r2SCAN run on monoclinic KDN in P21/c finished: slope of Eg versus pressure = -13.8 meV/GPa, theoretical hydrostatic deformation potential of the gap (dE_g/dlnV) = 0.25 eV, theoretical direct band gap deformation potential ∂Eg,dir/∂ln V = 0.28 eV, hydrostatic bulk modulus = 18.2 GPa
r2SCAN+rVV10 run on triclinic AgSBr3 in P-1 finished: plasma frequency = 1.81 eV, r.m.s. Fermi speed = 3.59 ×10⁵ m/s, ρλ = 55.5 ×10⁻¹⁶ Ω m², lowest plasma frequency ωp = 0.30 eV, maximum plasma frequency = 2.94 eV, ρλ product along the best axis = 21.7 ×10⁻¹⁶ Ω m²
r2SCAN run on orthorhombic ordered Hf0.75Ti0.25 in Pmm2 finished: ε2^inter(0.5 eV) = 18, ε2^inter(0.75 eV) = 39, ε2^inter(1 eV) = 40, ε2^inter(1.25 eV) = 32, ε2^inter(1.5 eV) = 28, ε2^inter(2 eV) = 29
r2SCAN run on cubic Nb3V in Fm-3m finished: maximum spin moment within an atomic sphere = 1.58 μB